Relaxed structures from a DFT study of Os on Ti's site in TiO2 (P42/mnm)

They can include metastable forms, forms that only their symmetry keeps from distorting, and reference structures, such as a clean host or a free molecule. Many lattices were held, and may come from another functional. Learned potentials proposed many of the starting structures, and made any amorphous part.

A supercell with the defect (96 O, 1 Os and 47 Ti atoms, net moment 2 μB), relaxed in HSE06:
144
Lattice="0 9.1924 8.8595 9.1924 0 -8.8595 0 9.1924 -8.8595" pbc="T T T"
O 7.788 7.788 -14.769
O 8.302 5.494 -13.291
Ti 6.908 6.909 -13.276
O 5.495 8.301 -13.291
O 8.297 10.087 -13.276
Ti 6.91 11.473 -13.289
Ti 9.186 4.593 -11.813
O 7.788 7.787 -11.812
Ti 4.599 9.186 -11.811
Ti 9.189 9.194 -11.827
O 5.998 10.598 -11.809
O 7.786 12.386 -11.809
O 8.297 5.489 -10.335
Ti 6.889 6.886 -10.33
O 5.491 8.296 -10.336
O 3.7 10.083 -10.335
O 8.299 10.087 -10.334
Ti 6.911 11.496 -10.348
O 5.49 12.896 -10.331
O 8.302 14.686 -10.336
O 7.783 3.194 -8.859
Ti 4.597 4.593 -8.858
O 6 5.999 -8.86
O 3.195 7.781 -8.859
O 7.785 7.785 -8.859
Ti 4.613 9.213 -8.857
O 5.999 10.595 -8.859
O 7.79 12.387 -8.86
Ti 9.187 13.797 -8.855
Ti 6.859 2.31 -7.397
O 5.484 3.707 -7.382
O 3.708 5.484 -7.382
O 8.297 5.489 -7.383
Ti 2.325 6.866 -7.383
Ti 6.893 6.891 -7.386
O 5.49 8.296 -7.383
O 3.7 10.083 -7.384
O 8.299 10.087 -7.386
Ti 2.317 11.511 -7.364
Ti 6.906 11.484 -7.383
O 5.49 12.896 -7.388
O 8.303 14.686 -7.384
Ti 6.875 16.084 -7.357
O 8.265 0.926 -7.33
O 0.927 8.265 -7.332
Ti 0.01 9.198 -5.953
O 5.989 1.411 -5.898
O 3.19 3.19 -5.903
O 7.781 3.202 -5.897
Ti 4.599 4.596 -5.878
Ti 9.169 4.58 -5.905
O 1.413 5.989 -5.897
O 6.002 6.002 -5.903
O 3.203 7.78 -5.897
O 7.788 7.787 -5.907
Ti 4.59 9.183 -5.905
O 1.404 10.596 -5.91
O 5.998 10.598 -5.91
O 3.189 12.381 -5.912
O 7.787 12.387 -5.911
Ti 4.601 13.789 -5.913
O 6.004 15.196 -5.912
O 5.487 3.706 -4.424
O 3.706 5.486 -4.423
O 8.301 5.494 -4.428
Ti 2.277 6.912 -4.425
Ti 6.906 6.906 -4.44
O 0.896 8.297 -4.417
O 5.495 8.301 -4.428
O 3.698 10.083 -4.432
O 8.297 10.087 -4.442
Ti 2.286 11.484 -4.417
Ti 6.906 11.47 -4.435
O 0.892 12.89 -4.431
O 5.486 12.898 -4.437
O 3.707 14.679 -4.436
O 7.789 7.788 -2.95
Ti 4.595 9.199 -2.955
O 1.406 10.597 -2.953
O 5.99 10.605 -2.963
O 3.191 12.382 -2.957
O 7.78 12.395 -2.962
Ti 0.021 13.806 -2.951
Ti 4.593 13.792 -2.983
O 1.412 15.182 -2.963
O 6.003 15.194 -2.957
O 3.204 16.973 -2.962
O 3.189 3.188 -2.948
Ti 4.593 4.598 -2.949
O 1.405 5.997 -2.949
O 6.004 6.004 -2.948
O 3.195 7.787 -2.949
Ti 9.191 9.19 -2.899
Ti 2.314 2.308 -1.499
O 0.891 3.699 -1.476
O 3.704 5.488 -1.472
Ti 2.29 6.901 -1.475
Ti 6.875 6.88 -1.496
O 0.894 8.297 -1.473
O 5.493 8.301 -1.476
O 3.703 10.087 -1.476
O 8.264 10.121 -1.528
Ti 2.294 11.497 -1.471
Ti 6.867 11.523 -1.48
O 0.897 12.895 -1.477
O 5.485 12.9 -1.477
O 3.708 14.677 -1.478
Ti 2.34 16.072 -1.463
O 0.929 17.457 -1.527
Os 0 0 0
O 1.379 1.379 -0.001
O 3.181 3.18 0
Ti 0.004 4.593 -0.001
Ti 4.6 4.598 0
O 1.403 5.998 0
O 6.012 6.011 -0.001
O 3.195 7.789 -0.001
O 7.814 7.814 -0.001
Ti 0 9.189 0.003
Ti 4.582 9.18 -0.004
O 1.407 10.6 0
O 5.998 10.602 0
O 3.193 12.385 0
O 1.411 15.19 0
O 0.891 3.698 1.476
O 3.704 5.488 1.472
Ti 2.283 6.891 1.488
O 0.894 8.297 1.473
O 5.494 8.301 1.476
O 3.702 10.087 1.476
Ti 2.301 11.496 1.472
O 0.896 12.895 1.476
O 1.407 5.999 2.949
O 3.195 7.786 2.949
Ti 0.001 9.194 2.975
Ti 4.593 9.199 2.955
O 1.405 10.597 2.952
Ti 0.004 13.791 2.954
Ti 2.279 6.911 4.428
O 0.896 8.297 4.417
O 3.698 10.083 4.431
Ti 2.287 11.48 4.418
O 0.891 12.89 4.432
O 1.404 10.596 5.91
